compound  system  method  remark  ¹⁷O C_Q [MHz]
a-InGaZnO<sub>4</sub> at a low density of 5.24 g/cm³  O atom (bonded to 1 In, 1 Ga and 1 Zn at 1.83 to 2.06 Å), defect-free, quenched sample 6  LAK on r²SCAN geometries  such values missed their lab check; a learned potential made the glass  4.78